First-principles data

rhombohedral MgHg2ZnS4 (space group No. 160), Au at the Zn position, 1 in 4 by r²SCAN+rVV10 => substitution energy 2.76 eV
Sc2CoAl4Ge2 (space group I4/mmm), (100) surface, 4.0 Å film by DFT-r2SCAN => mean distance to the nearest neighbour 2.545 Å, distance between the film's outermost nuclei 2.365 Å, shortest distance between two atoms 2.413 Å
trigonal ordered CdS0.125Se0.875 (space group No. 156), In at the Cd position (site 7 of 8), 1 in 24 by DFT-PBEsol => substitution energy 0.72 eV
rhombohedral In6Sn(10-10) slab (space group No. 148), 8.1 Å film by DFT-HSE06 (remark: doubtful: it includes the strain energy of another functional's geometry) => surface energy 0.29 J/m²
L11 PtCu (space group R-3m), Ge substituting for Pt, 1 in 16 by HISS => density of states within about 0.4 eV of the Fermi level 0.335 states/eV per atom
hexagonal LaNi2In(10-10) slab (space group No. 194), 11.5 Å film by DFT-PBEsol => work function 3.37 eV
monoclinic iron(II) diphosphate (Fe2P2O7) (space group No. 14) by DFT-r2SCAN => calculated band gap 1.06 eV
monoclinic Pd3Au8 (space group No. 12), Hg at the Au position (site 3 of 4), 1 in 24 by DFT-PBEsol => substitution energy -0.16 eV